O dangling bond (backed by one Si) near the interface of SiO2 on Si(001) under 1.5% biaxial compression, 5.4 Å into the amorphous SiO<sub>2</sub> from interface 1, E<sub>F</sub> at the VBM of Si, vs. H<sub>2</sub> molecules by HISS (remark: one site in one model; not checked against measurements) → formation energy relative to the H-passivated site (q = 0) 3.22 eV
a C dangling bond (backed by three Si) near the interface of nitrided SiO2 on the polar faces of 4H-SiC, 1.0 Å into the 4H-SiC from interface 2, the C face, (000-1), of 4H-SiC against nitrided SiO2, Fermi level at the VBM of 4H-SiC, against H2 molecules by DFT-HSE06 (remark: one site in one model; not checked against measurements) → formation energy relative to the H-passivated site (q = +1) 2.26 eV, formation energy relative to the H-passivated site (q = 0) 2.05 eV, formation energy relative to the H-passivated site (q = -1) 3.76 eV
a Ga dangling bond (backed by three As) near the interface of HfO2 on GaAs(110), 0.9 Å into the GaAs from interface 2, the lower (110) face of GaAs against HfO2, Fermi level at the VBM of GaAs, against H2 molecules by HISS (remark: one site in one model; not checked against measurements) → formation energy relative to the H-passivated site (q = +1) -0.43 eV, formation energy relative to the H-passivated site (q = 0) 0.89 eV, formation energy relative to the H-passivated site (q = -1) 2.30 eV
HfO<sub>2</sub>/SiO<sub>2</sub>/Si(110), Si dangling bond (backed by three Si, a centre of the Pb family) near the interface, 0.9 Å into the Si from interface 4, the lower (110) face of Si against SiO2, Fermi level at the VBM of Si, against H2 molecules by DFT-HSE06 (remark: one site in one model; not checked against measurements) → formation energy relative to the H-passivated site (q = +1) 0.90 eV, formation energy relative to the H-passivated site (q = 0) 1.09 eV, formation energy relative to the H-passivated site (q = -1) 2.12 eV